Calculations on the reaction Cu(PEt3)2* + 2 Cl* → Cu vacancy + CuCl2(PEt3)2(g) at a top Cu atom (originally bonded to 4 Cl) on CuCl2(001) slab (A = 1.67 nm² per surface cell) with rev-vdW-DF2//r2SCAN+rVV10 (remark: not checked against measurements; a lower magnetic state may exist; a state may be metastable; a structure isn't fully relaxed; another spin state is close in energy; includes a change of distant moments; its electronic state is in doubt) yield an energy to desorb the etch product of 2.91 eV.
Calculations on a shorted capacitor of wurtzite ZnO (0001) between O-ended IrO2(101) electrodes (8 cation planes thick, rutile IrO2 strained to fit the film, abrupt single-domain model) with r2SCAN+rVV10 (remark: not checked against measurements; sensitive to spin; a band edge is near the Fermi level in r2SCAN+rVV10, so carriers may spill into the film) yield an electric displacement field at the center of the film of 80.6 μC/cm2.
Calculations on the dissociation of CH3CH2C* into CH3CHC* and H* on the Si-terminated HfSi(210) surface (lattice parameters b < c < a) with optB88-vdW//rev-vdW-DF2 (remark: the same calculation in rev-vdW-DF2 missed its lab check) yield an activation barrier relative to the adsorbed reactant of 0.58 eV.
Calculations on a gain peak (mostly the antisymmetric deformation of CH3 bonded to C; the lower in wavenumber of 2 such) in the infrared difference spectrum (after less before, reacting groups only, field normal to the surface, 20 cm-1 line width) of the step Ru(dmbd)(CO)3 → Ru(dmbd)(CO)2* + CO* (dmbd = 2,3-dimethylbutadiene) on uncovered (111) face of aluminum (A_cell = 1.1 nm²) with r2SCAN+rVV10 (remark: not checked against measurements; the product may have lower forms) yield an IR intensity gained per cell (single-line equivalent at equal height) of 6.7 km/mol.
With r2SCAN on HSE06 geometries, we obtain for Al incorporated on the Si sublattice paired with P incorporated on the Si sublattice in sinoite (disilicon dinitride oxide) (charge -1, spin 1/2, about C1 symmetry, nucleus: N with 1 P at 1.71 Å and 2 Si at 1.73 to 1.74 Å, 1.71 Å from the atom with the most spin) (remark: this charge is never the stable one) a ¹⁴N nuclear quadrupole coupling constant of -3.00 MHz and an integrated spin magnetization in the atom's Voronoi volume of 0.030 electrons.
Calculations on Hf incorporated on the La sublattice paired with a missing O atom in A-type lanthana (charge -3, spin 1, on the O site with 4 La at a mean 2.39 Å, about Cs symmetry) with DD-PBE0 on HSE06 geometries (remark: the ground state is unsure) yield an integrated spin density summed over all Hf sites of 0.11 electrons, an integrated spin density summed over all La sites of 1.31 electrons and an integrated spin density summed over all O sites of 0.58 electrons.
With B3LYP-D4/C-PCM, we obtain for the first transition state in water of acid Si-O bond hydrolysis in Si(OH)3-OSi(OH)3, cluster model of SiO2, with H3O⁺ (6 further explicit waters, etchant at 1 mol/L, associative path; at this point: Si-O forms) a Si–O distance to the leaving group of 1.634 Å, an imaginary frequency magnitude of 96 cm^-1, a length of the partially formed Si-O bond of 2.168 Å and an angle between the incoming and leaving groups at the reaction center of 84 deg.
Calculations on CH3CNCH3 on the Ni/Si-terminated NiSi(010) surface (b < a < c setting) with r2SCAN+rVV10//rev-vdW-DF2 (remark: the same calculation in rev-vdW-DF2 missed its lab check) yield an E_form (ref. CH4(g), NH3(g), H2(g)) of 1.87 eV.
With r2SCAN on HSE06 geometries, we obtain for As incorporated on the Ge sublattice paired with F incorporated on the O sublattice in rutile germania [P4_2/mnm] (charge +1, spin 1/2, about Cs symmetry, nucleus: Ge with 6 O at 1.84 to 1.93 Å, 2.84 Å from the atom with the most spin) (remark: this charge is never the stable one) a nuclear quadrupole coupling constant C_Q of ⁷³Ge of 19.2 MHz and an integrated spin magnetization in the atom's Voronoi volume of 0.006 electrons.
Calculations on the reaction HCHO* → CH2* + O* on Ir(111) precovered with 1.9 (EtCp) per nm² (1.61 nm² cell) with r2SCAN+rVV10//rev-vdW-DF2 (remark: the same calculation in rev-vdW-DF2 missed its lab check on clean surfaces' barriers; an adsorbed state may be short-lived) yield a reverse barrier referenced to the products adsorbed separately of 1.20 eV.
Calculations on vacancy-mediated migration of Si in hafnium diboride [P6/mmm] (on the Hf sublattice, in a pair with one Hf vacancy) with PBEsol on r2SCAN geometries (remark: not checked against measurements; may not be converged with the cell's size) yield a solute–vacancy binding energy (positive = attractive) of 0.91 eV.
With ωB97M-V//ωB97X-D3(BJ), we obtain for the gas-phase ligand substitution of Ti(CH3)Cl3 with SiH3N(CH3)2, giving Ti(N(CH3)2)(CH3)Cl2 and releasing SiH3Cl a quantum tunnelling correction factor at 100 °C from the Eckart model for the highest transition state of 1, a quantum tunnelling correction factor at 200 °C from the Eckart model for the highest transition state of 1, a quantum tunnelling correction factor at 300 °C from the Eckart model for the highest transition state of 1 and a quantum tunnelling correction factor at 400 °C from the Eckart model for the highest transition state of 1.
With optB86b-vdW on r2SCAN geometries, we obtain for vacancy-mediated migration of Rh in Ni2Al3 [P-3m1] (on the Al sublattice, in a pair with one Al vacancy) (remark: the same calculation in r2SCAN missed its lab check) a Q at fixed vacancy concentration of 0.94 eV.
With r2SCAN, we obtain for an O atom (bonded to 2 Hf at 2.08 Å and 2 Mo at 2.27 to 2.41 Å; 2.4 Å from the defect's centre; 1.9 Å into the monoclinic HfO2(010) from the electrode's outer plane) at an O vacancy (4.3 Å into the monoclinic HfO2(010) from the electrode's outer plane) in a stack of Mo(110)/m-HfO2(010)/Mo(110) stack with 5.6 extra O atoms per nm² (remark: one small model of the interface; a lower structure may be missing) a ground-state Bader charge of O of -1.33 e and a screening charge (electrons gained) on the core-hole atom in bands within roughly 1 eV of E_F of -0.01.
With r2SCAN, we obtain for Ga_i at the a-SiO2/a-InGaZnO4 interface (model no. 2) (2.3 Å into the amorphous SiO2 from interface 2, bonded to 4 O at charge +3, bonded to 1 O at charge +1, Fermi level at the VBM of amorphous InGaZnO4, against α-Ga) (remark: one site in one model; not checked against measurements) a defect formation energy E_f for q = +1 of -1.50 eV.
Calculations on the aqueous cleavage of the Si-O bond of Si(OH)3-OGa(OH)2(H2O) (a cluster model of a silicate of Ga) by water (helped by H3PO4) (3 further explicit waters, etchant at 1 mol/L, associative path) with r2SCAN-D4/SMD//B3LYP-D4 (remark: this method missed its lab check; the change with temperature is unreliable; B3LYP-D4 and ωB97M-V disagree, so the saddle may be misplaced; the metal has fewer neighbors than in many solids, so may react far more easily than its film; the metal may hold too few waters; forms with a further bridge, which can be much lower, were left out) yield a log10 of the Eyring rate constant per bond (s⁻¹) at 80 °C and 1 M etchant of 3.4 and a log10 of the Eyring rate constant per bond (s⁻¹) at 160 °C and 1 M etchant of 5.0.